r2SCAN gives CuPd4Ba2Ge3 [P-4m2] a ρλ along the worst axis of 32.5 ×10⁻¹⁶ Ω m².
r2SCAN+rVV10 gives Ba8Pd3Ag [R-3m] a ρλ along the worst axis of 41.2 ×10⁻¹⁶ Ω m² and a current spin polarization of 43 %.
r2SCAN gives Au4CaSi2 [Cmmm] a ρλ along the worst axis of 12.4 ×10⁻¹⁶ Ω m².
r2SCAN+rVV10 predicts that Bi2La4AsN2 [C2/m] has a ρλ along the worst axis of 265 ×10⁻¹⁶ Ω m².